{"compound": "cubic diamond (C)", "system": "complex formed by N on a lattice site and Sn on a lattice site, charge -1, Cs symmetry, atom: the defect's N, with 2 C and 1 Sn as neighbours", "method": "r²SCAN", "highest single-atom vibrational wavenumber with all other atoms frozen [cm^-1]": 1271, "Einstein-oscillator wavenumber ν̃_E for one atom vibrating along its second-stiffest axis in an otherwise rigid lattice [cm^-1]": 1057, "single-atom vibrational frequency in the softest direction with all other atoms frozen [cm^-1]": 571}
{"compound": "m-ZrO2", "system": "complex formed by a Ge dopant on a Zr site and a Si dopant on a Zr site, charge 0, atom: O with 1 Si at 1.67 Å and 2 Zr at 2.34 to 2.38 Å, 1.7 Å from the defect", "method": "PBEsol ΔSCF on r2SCAN geometries", "remark": "such values missed their lab check", "O 1s XPS chemical shift vs. the equivalent site in the defect-free crystal [eV]": 0.20, "ΔEB(O 1s) relative to the perfect-crystal O site average [eV]": 0.43}
{"compound": "ordered AlSb0.125As0.875", "space_group": "F-43m", "system": "interstitial Mo atom, an ordered alloy", "method": "DD-RSH-CAM", "remark": "a lower state may be missing; this method missed its lab check on levels", "zero-phonon transition energy for hole capture by the q = 0 defect [eV]": 1.02, "relaxation energy for hole capture in charge state 0 [eV]": 0.20, "average phonon energy for hole capture in charge state 0 [meV]": 35, "lower limit on the Huang–Rhys factor for hole capture by a center of charge 0": 5.8, "classical barrier for nonradiative hole capture in charge state 0 [eV]": 0.83, "Eem (radiative h⁺ capture, initial charge 0) [eV]": 0.82}
{"compound": "the reaction AlH(CH3)2* → AlH(CH3)* + CH3* on Al/Sc-terminated Al3Sc(111) precovered with 4.3 N(CH3)2 per nm²", "system": "1.16 nm² cell", "method": "harmonic transition-state theory on r2SCAN+rVV10//rev-vdW-DF2", "remark": "the same calculation in rev-vdW-DF2 missed its lab check on clean surfaces' barriers; the barrier may be far too high, as the path may not begin at the reactant's lowest pose; the surface itself rearranges", "decadic logarithm of the forward rate coefficient in s⁻¹ at 200 °C": -2.1, "decadic logarithm of the forward rate coefficient in s⁻¹ at 300 °C": 0.4, "decadic logarithm of the forward rate coefficient in s⁻¹ at 400 °C": 2.2, "log10 of the reactive sticking coefficient at 300 °C, neglecting site blocking by the layer": -4.6}
{"compound": "a-HfO2 terminated by OH at an areal density of 6.7 nm⁻²", "system": "band of the bend of OH bonded to two Hf (the 2nd highest in wavenumber of 4 such; one mode per cell) at the reacting site after the step O-H* + MoO2Cl2 → O-MoO2Cl* + HCl, 1.2 nm² cell", "method": "r2SCAN+rVV10", "remark": "such values missed their lab check in r2SCAN+rVV10; one small patch, and a learned potential made the glass; the product may have lower forms", "harmonic frequency ω [cm^-1]": 802, "harmonic frequency with H replaced by D [cm^-1]": 604}
{"compound": "amorphous InGaO_x (In/Ga = 1/5)", "system": "O atom (neighbours Ga at 1.86 Å (which has 4 O), Ga at 1.98 Å (5 O), In at 2.17 Å (6 O); 2.86 Å from the defect) at an O vacancy with one H 3.0 Å away (charge 0; as H on metal; the missing O was bonded to 3 Ga; the metals nearest to the vacant site are Ga at 1.6 Å, Ga at 1.8 Å, Ga at 2.2 Å, Ga at 3.5 Å and Ga at 3.5 Å)", "method": "LAK on r2SCAN geometries", "remark": "not checked against measurements; a learned potential made the glass; this form is never the stable one in HSE06", "A_iso(¹⁷O) [MHz]": -66.0, "smallest-magnitude ¹⁷O A-tensor principal component [MHz]": -47.0, "¹⁷O hyperfine coupling Ayy (intermediate-magnitude principal value) [MHz]": -48.0, "principal value of A(¹⁷O) with the largest magnitude [MHz]": -103}
{"compound": "Si-C cleavage by HF(aq) in SiF3-CH2CH2SiH3 (cluster model for SiC or SiCO)", "system": "3 further explicit waters, etchant at 1 mol/L, associative path", "method": "DLPNO-CCSD(T)/CBS//B3LYP-D4 plus ωB97M-V/SMD solvation", "remark": "this method missed its lab check", "largest free energy barrier at 25 °C measured from the reactants or any preceding minimum [kJ/mol]": 146.2, "per-bond log10 TST rate (rate in s⁻¹) for 1 M etchant at T = 25 °C": -12.8}
{"compound": "XeF2 on Cl-terminated Si(111), all top-layer Si dangling bonds capped by Cl", "system": "coverage 0.87 per nm², intact", "method": "r2SCAN+rVV10", "remark": "at best metastable, as a reacted form is lower in r2SCAN+rVV10", "distortion energy of the surface on adsorption [eV]": 0.00, "adsorbate distortion energy [eV]": 0.00, "interaction energy of the strained adsorbate and surface in the distortion/interaction analysis [eV]": -0.22, "change in nonlocal dispersion energy on adsorption [eV]": -0.15, "adsorption-induced change in zero-point energy [eV]": 0.01, "highest harmonic wavenumber of the adsorbate [cm^-1]": 540}
{"compound": "beta-Si3N4", "system": "complex formed by a B dopant on a Si site and a C dopant on a Si site, net spin 0 μB at charge -1 and 1 μB at charge -2", "method": "HSE06 + one-dimensional multiphonon theory", "remark": "the pair isn't bound at some charges; from an extrapolated curve; such values missed their lab check badly, and real capture can be far faster", "electron capture cross section by direct multiphonon emission at room temperature for the defect in charge state -1 [cm²]": 3.3e-20, "electron capture cross section by direct multiphonon emission at 150 K for the defect in charge state -1 [cm²]": 8e-22, "electron capture cross section by direct multiphonon emission at 450 K for the defect in charge state -1 [cm²]": 2.6e-19, "direct multiphonon rate coefficient for electron capture at room temperature into the defect with initial charge q = -1 [cm³/s]": 4.5e-13, "activation energy of the electron capture cross-section near 300 K, charge state -1 [eV]": 0.14}
{"compound": "Pt at an Ti site in a-Ti47N33O20", "system": "mean over sites", "method": "RPBE on r2SCAN geometries", "remark": "not checked against measurements; a learned potential made the glass; other atoms move most in some hops; some hops don't start from their lowest state; only 1 site gave a value; sites were chosen for an easy hop of the host's atom", "migration barrier into a neighboring Ti vacancy [eV]": 0.54}
{"compound": "α-quartz GeO2", "space_group": "P3121", "system": "interstitial Ar, in the lowest form on its migration path", "method": "HSE06", "remark": "not checked against measurements", "P_min (q = 0), lowest principal value of the elastic dipole tensor Pij (P > 0 for expansion) [eV]": 4.8, "median of the three elastic dipole tensor eigenvalues for the defect with charge 0 (positive when the crystal tends to expand) [eV]": 5.5, "largest eigenvalue of the defect force-dipole tensor at charge 0 (positive when the defect expands the lattice) [eV]": 12.9}
{"compound": "amorphous SiO2 containing one OH for every six silicon atoms (simulated as Si36O75H6)", "system": "reaction Si-OH + CH3OH → Si-OCH3 + H2O of one molecule with one Si-OH bond, at one 1.61 Å bond picked as typical, with the attacked Si bonded to 4 O, and the leaving O to 1 H and 1 Si at an angle of 127° to the bond", "method": "r2SCAN+rVV10", "remark": "the glass is a bond-switching model", "zero-point energy correction to the pre-reaction complex energy (relative to the free gas and the empty glass) [eV]": 0.06, "ZPE correction to the reaction energy (relative to the free gas and the empty glass, by-product removed to the gas phase) [eV]": -0.02}